Task: estimate the r²SCAN+D3(BJ) result for CaGeIn4O8 (space group R3m) (remark: doubtful: it includes the strain energy of another functional's geometry).
Answer: formation enthalpy -2.0 eV atom⁻¹

Q: What does revTPSS give for Ta2Si3C4Ge (space group I-4m2, No. 119) (remark: doubtful: it includes the strain energy of another functional's geometry)?
A: The formation enthalpy is 0.2 eV atom⁻¹.

Q: What does r2SCAN give for Zn2Hg2SeTe3 (space group P3m1)?
A: The lowest zone-center optical phonon frequency (negative if imaginary) is 19.24 cm⁻¹.

Q: What does r2SCAN give for Pb4SiGe3 (space group R3m)?
A: The V/N is 30 A^3/atom.

Task: estimate the r2SCAN result for Ti4Nb3 (space group R-3m, No. 166).
Answer: V/N 17 A^3/atom

Task: estimate the r2SCAN result for Ge5Si3 (space group Pm, No. 6) (biaxial ε∥ = +1.2%, (001) plane).
Answer: lowest zone-center optical phonon frequency (negative if imaginary) 69.69 cm⁻¹

Q: What does rVV10 give for Tl4BiSb3 (space group I4/mmm, No. 139)?
A: The density ρ is 9.169 g/cm³, the mean nearest-neighbour (NN) spacing is 3.359 Å, the unit-cell edge length a is 6.717 Å, the lattice parameter c is 11.17 Å and the mean distance between the thallium site and the 12 closest atoms is 3.564 Å.

Task: estimate the LDA result for Ba6CoNi2Ge3 (space group Cm, No. 8).
Answer: electronic density of states near the Fermi level (within about 0.4 eV) 0.959 states/eV per atom

Q: What does MACE-MPA-0 (machine-learned potential) give for SbNO (space group P3_2, No. 145)?
A: The formation enthalpy is -0.1 eV atom⁻¹.

Task: estimate the LDA+SOC result for NbSnS2Se2 (space group P-6m2, No. 187).
Answer: electronic density of states near the Fermi level (within about 0.2 eV) 0.592 states/eV per atom

Q: What does LDA give for Sr2Ge (space group Fm-3m)?
A: The calculated energy band gap is 0.2 eV.

Q: What does PBEsol give for NaAsCO (space group R-3, No. 148)?
A: The lowest zone-center optical phonon frequency (negative if imaginary) is 47.62 cm⁻¹, the orientationally averaged electronic relative permittivity εr,∞ is 3.890 and the orientationally averaged refractive index in the long-wavelength limit is 1.972.

Q: What does MACE-MPA-0 (machine-learned potential) give for Ti2Pt2Cu2InAl (space group P-4m2, No. 115)?
A: The formation enthalpy is -0.6 eV atom⁻¹.

Task: estimate the PBEsol+D3(BJ) result for Ca2MgH6 (space group P-3m1, No. 164).
Answer: V/N 10 A^3/atom

Q: What does r2SCAN give for SrZrO2Se (space group P4mm)?
A: The lowest zone-center optical phonon frequency (negative if imaginary) is 112.7 cm⁻¹, the average κL at 300 K is 12.11 W/m-K, the phonon thermal conductivity perpendicular to the c-axis at 300 K is 14.13 W/m-K, the c-axis component of the lattice thermal conductivity tensor at 300 K is 8.068 W/m-K and the lattice thermal conductivity (κxx + κyy + κzz)/3 at 300 K with one isotope per element is 12.36 W/m-K.

Task: estimate the MACE-MPA-0 (machine-learned potential) result for V5Pd (space group Cmmm, No. 65).
Answer: V/N 14 A^3/atom